Computed values

Al₂Cu₂Se₃S in C2, #5; r2SCAN; largest n3r 13.8 pm/V; largest n3r over the permittivity along the field 1.57 pm/V